Computed values

- K interstitial in a-SiBCN with 8% H, E_F = (E_VBM + E_CBM)/2: r2SCAN+rVV10 on r2SCAN geometries (remark: not checked against measurements; the glass is a bond-switching model; the guest binds to a flaw of the glass in some cells) lowest-energy charge state 1 e